Simulation summary

- C (carbon) (No. 227), substitutional oxygen atom neighboring a substitutional magnesium atom, charge 0, spin 1, about Cs symmetry, nucleus: C with 3 C at 1.49 to 1.50 Å and 1 Mg at 2.01 Å, 4.31 Å from the atom with the most spin: DD-PBE0 on HSE06 geometries (remark: the ground state is unsure) A_iso(¹³C) 50.4 MHz, dipolar ¹³C hyperfine coupling constant T (A∥ = a_iso + 2T) 24.3 MHz, ∫(ρ↑ − ρ↓) dV over the atom's Voronoi cell 0.413 electrons
- 4H-SiC (P63mc), C on Si's site next to Ga on Si's site, 4H polytype, charge 0, spin 1/2, on the hexagonal site of Si and the quasi-cubic site of Si, about Cs symmetry, nucleus: C with 1 C at 1.59 Å, 2 Si at 1.93 Å and 1 Ga at 2.20 Å, with the most spin: DD-PBE0 on HSE06 geometries A_iso(¹³C) 40.6 MHz, dipolar ¹³C hyperfine coupling constant T (A∥ = a_iso + 2T) 36.8 MHz, ∫(ρ↑ − ρ↓) dV over the atom's Voronoi cell 0.380 electrons